Simulation summary

* SiTe [Cmc21]: DFT (LDA) calculated bandgap 0.41 eV; vs measured: SiTe (amorphous): optical gap = 1.24 eV (mobility edge to mobility edge transition, pump-probe reflectivity)
* Sr3Ca3CoCu2Al3 [Cm]: DFT (r2SCAN) electronic DOS in a window of about ±0.4 eV centered on the Fermi energy 0.839 states/eV per atom, highest Γ-point phonon frequency of the simulation cell 303.8 cm⁻¹, enthalpy of mixing ΔH_mix from the R3m end members SrCaCuAl and SrCaCoAl -0.353 meV/atom